Simulation summary

| formula | symmetry | case | functional | remark | result | observed |
|---|---|---|---|---|---|---|
| VMg2N3 | Cmc2_1 | neutral vacancy on the nitrogen sublattice (v_N) | r²SCAN | - | change of the net moment by a vacancy 1 μB | - |
| BeZn3Se4 | P-43m | - | a calculation of effective masses (r2SCAN on HSE06's structure, without spin-orbit coupling) | - | holes' distance to the next band at their edge 0.00 eV | - |
| (120) Pb3O4 surface | Pbam | - | r²SCAN | - | surface energy 0.4 J/m2 | - |
| Ca3Al2P4 | C2/c | - | r²SCAN | - | density 2.48 g/cm³; energy above competing phases -35 meV/atom; cohesive energy 4.20 eV/atom | density 2.474 g/cm³ (monoclinic, 200 K, calculated from X-ray cell) |
| CoIr8 | I4/mmm | (100) surface | r²SCAN | - | surface energy 2.9 J/m2 | - |
| Rh2PdTe6 | C2/m | - | r2SCAN+rVV10 | - | bulk modulus 60 GPa | - |
| Zn5TeSe4 | I-4 | - | r2SCAN+rVV10 | - | binding energy of a hydrogen-like donor 18.7 meV; orbital radius of a hydrogen-like donor 39.9 Å; static permittivity that screens a point charge 9.6 | - |
| ScNi3As2 | C2/m | interstitial N | r²SCAN | - | binding energy of one added N atom -0.74 eV; volume that one added N atom takes up 10.7 Å³; change of the cell's net moment with one N atom added 0.00 μB | - |
| BaCdTl3 | I4mm | (112) surface | RPBE | relaxed again to a volume 12% larger than its try's | adsorption energy of H by RPBE 0.20 eV | - |
| (110) Nd2LiSi2 surface | P4/mbm | - | r²SCAN | - | surface energy 1.1 J/m2 | - |
| pyrite-type RuS2 | Pa-3 | - | HSE | - | calculated band gap 1.7 eV | band gap 1.4 eV (laurite, approximate value) |
| (0001) Ta3SiS6 surface | P6_3/mcm | - | r2SCAN+rVV10 | - | surface energy 0.2 J/m2 | - |